NaCuNb₂S₄ (space group No. 156); hybrid DFT (HSE06); calculated energy band gap: 0.54 eV